Computed values

monoclinic ZrO2 (space group P21/c), Cl on O's site next to interstitial H, charge -1, spin 1/2, on the O site with 3 Zr at a mean 2.09 Å, about C1 symmetry, nucleus: Zr with 7 O at 2.05 to 2.28 Å, 3.17 Å from the atom with the most spin
functional: PBEsol on HSE06 geometries
remark: not checked against measurements
⁹¹Zr quadrupole coupling constant C_Q: -9.46 MHz